First-principles data

DFT (r2SCAN) predicts that Zr2NiP (10-1) [P21/m] (spin polarisation off) has a surface formation energy of 1.70 J/m2.
r2SCAN+rVV10 gives CaCd2As2 (10-11) [P-3m1] a surface formation energy of 0.62 J/m2.
r2SCAN+rVV10 gives stannite-type Cu2HgSiTe4 (001) a surface formation energy of 0.45 J/m2.
DFT (r2SCAN) predicts that Ca2GaGeN (012) [P21/m] has a surface formation energy of 0.82 J/m2.
DFT (r2SCAN) gives Sr2GdCu3O7 (001) [Pmmm] a surface formation energy of 0.79 J/m2.
DFT (r2SCAN) predicts that CaPtSi3 (100) [I4mm] has a surface formation energy of 0.99 J/m2.
r2SCAN+rVV10 gives CsMgCl3 (10-10) [P63/mmc] a surface formation energy of 0.21 J/m2.
DFT (r2SCAN) predicts that the (101) surface of Mg3Te2Se [Cc] has a surface formation energy of 0.42 J/m2.
DFT (r2SCAN) predicts that the (10-17) surface of ThSc2 [R-3m] has a surface formation energy of 1.23 J/m2.
DFT (r2SCAN) predicts that the (101) surface of Fe8Ir [I4/mmm] has a surface formation energy of 2.58 J/m2.
DFT (r2SCAN) predicts that ordered Ba0.5Ca0.5Te2 (101) [I422] has a surface formation energy of 0.35 J/m2.
DFT (r2SCAN) gives the (12-32) surface of MgTe6O13 [R-3] a surface formation energy of 0.42 J/m2.
r2SCAN+rVV10 gives La4BiTe3 (100) [I4/mmm] a surface formation energy of 0.61 J/m2.
r2SCAN+rVV10 gives the (110) surface of Pb2Ti4O9F2 [C2/m] a surface formation energy of 0.83 J/m2.
DFT (r2SCAN) gives CoV2Se4 (20-1) [C2/m] a surface formation energy of 0.36 J/m2.
DFT (r2SCAN) predicts that Bi2CoFeO6 (110) [P4mm] has a surface formation energy of 0.97 J/m2.